First-principles data

binary-encounter-Bethe (BEB) theory on Hartree-Fock orbitals with an ωB97M-V threshold gives gaseous RuHF3 (name: trifluorohydridoruthenium) (remark: not checked against measurements; Hartree-Fock's electronic state may differ from DFT's; a ground state's spin is unsure) a peak value of the total electron ionisation cross-section Q_ion of 7.65 Å² and an electron energy E_max at peak ionization cross section of 110 eV.
binary-encounter-Bethe (BEB) theory on Hartree-Fock orbitals with an ωB97M-V threshold gives gaseous N2H (name: diazenyl radical) a peak value of the total electron ionisation cross-section Q_ion of 3.43 Å².
binary-encounter-Bethe (BEB) theory on Hartree-Fock orbitals with an ωB97M-V threshold gives gaseous AsH2(iPr) (name: isopropylarsine) (remark: not checked against measurements) a peak value of the total electron ionisation cross-section Q_ion of 12.8 Å² and an electron energy E_max at peak ionization cross section of 68 eV.
binary-encounter-Bethe (BEB) theory on Hartree-Fock orbitals with an ωB97M-V threshold predicts that gaseous CHBrI (name: bromoiodomethyl radical) (remark: not checked against measurements) has a peak value of the total electron ionisation cross-section Q_ion of 11.3 Å² and an electron energy E_max at peak ionization cross section of 60 eV.
binary-encounter-Bethe (BEB) theory on Hartree-Fock orbitals with an ωB97M-V threshold gives gaseous Sn(tBu)(NMe2) (name: (tert-butyl)(dimethylamido)tin) (remark: not checked against measurements) a peak value of the total electron ionisation cross-section Q_ion of 22.9 Å² and an electron energy E_max at peak ionization cross section of 70 eV.
binary-encounter-Bethe (BEB) theory on Hartree-Fock orbitals with an ωB97M-V threshold gives gaseous SiH(NEt2) (name: (diethylamido)hydridosilicon) (remark: not checked against measurements) a peak value of the total electron ionisation cross-section Q_ion of 16.5 Å² and an electron energy E_max at peak ionization cross section of 70 eV.
binary-encounter-Bethe (BEB) theory on Hartree-Fock orbitals with an ωB97M-V threshold predicts that gaseous AsMe3 (name: trimethylarsine) (remark: not checked against measurements) has a peak value of the total electron ionisation cross-section Q_ion of 13.0 Å² and an electron energy E_max at peak ionization cross section of 68 eV.
binary-encounter-Bethe (BEB) theory on Hartree-Fock orbitals with an ωB97M-V threshold predicts that gaseous Sn(vinyl) (name: vinyltin) (remark: not checked against measurements) has a peak value of the total electron ionisation cross-section Q_ion of 9.99 Å² and an electron energy E_max at peak ionization cross section of 56 eV.
binary-encounter-Bethe (BEB) theory on Hartree-Fock orbitals with an ωB97M-V threshold gives gaseous ReF3 (name: rhenium trifluoride) (remark: not checked against measurements; Hartree-Fock's electronic state may differ from DFT's) a peak value of the total electron ionisation cross-section Q_ion of 7.12 Å² and an electron energy E_max at peak ionization cross section of 106 eV.
binary-encounter-Bethe (BEB) theory on Hartree-Fock orbitals with an ωB97M-V threshold gives gaseous SnMe3(NHMe) (name: trimethyl(methylamido)tin) (remark: not checked against measurements) a peak value of the total electron ionisation cross-section Q_ion of 18.2 Å² and an electron energy E_max at peak ionization cross section of 70 eV.
binary-encounter-Bethe (BEB) theory on Hartree-Fock orbitals with an ωB97M-V threshold gives gaseous PbS2 (name: lead disulfide) (remark: not checked against measurements; too low, as an outer core shell is left out) a peak value of the total electron ionisation cross-section Q_ion of 11.6 Å² and an electron energy E_max at peak ionization cross section of 55 eV.
binary-encounter-Bethe (BEB) theory on Hartree-Fock orbitals with an ωB97M-V threshold predicts that gaseous CaMe (name: methylcalcium) (remark: not checked against measurements) has a peak value of the total electron ionisation cross-section Q_ion of 8.99 Å² and an electron energy E_max at peak ionization cross section of 43 eV.
binary-encounter-Bethe (BEB) theory on Hartree-Fock orbitals with an ωB97M-V threshold predicts that gaseous HfCp2(OMe) (name: bis(cyclopentadienyl)(methoxo)hafnium) (remark: not checked against measurements; Hartree-Fock's electronic state may differ from DFT's) has a peak value of the total electron ionisation cross-section Q_ion of 30.7 Å² and an electron energy E_max at peak ionization cross section of 73 eV.
binary-encounter-Bethe (BEB) theory on Hartree-Fock orbitals with an ωB97M-V threshold predicts that gaseous RhI3 (name: rhodium triiodide) (remark: not checked against measurements; Hartree-Fock's electronic state may differ from DFT's; a ground state's spin is unsure) has a peak value of the total electron ionisation cross-section Q_ion of 19.8 Å² and an electron energy E_max at peak ionization cross section of 59 eV.
binary-encounter-Bethe (BEB) theory on Hartree-Fock orbitals with an ωB97M-V threshold predicts that gaseous RuF2(CO)4 (name: tetracarbonyldifluororuthenium) (remark: not checked against measurements; Hartree-Fock's electronic state may differ from DFT's) has a peak value of the total electron ionisation cross-section Q_ion of 15.8 Å² and an electron energy E_max at peak ionization cross section of 106 eV.
binary-encounter-Bethe (BEB) theory on Hartree-Fock orbitals with an ωB97M-V threshold predicts that gaseous W(CO)2(PH3) (name: dicarbonyl(phosphine)tungsten) (remark: not checked against measurements; Hartree-Fock's electronic state may differ from DFT's) has a peak value of the total electron ionisation cross-section Q_ion of 17.5 Å² and an electron energy E_max at peak ionization cross section of 70 eV.